Calculated properties

| crystal | system | theory | remark | stable charge with the Fermi level at the VBM of monolayer WSe2 [e] | stable charge with the Fermi level at the CBM of monolayer WSe2 [e] |
|---|---|---|---|---|---|
| an O vacancy near the interface of amorphous Al2O3 on monolayer WSe2 | 2.5 Å into the amorphous Al2O3 from interface 2, at a site bonded to 3 Al | HISS | one site in one model; shallow levels aren't counted; a lower structure may be missing | 2 | 0.00 |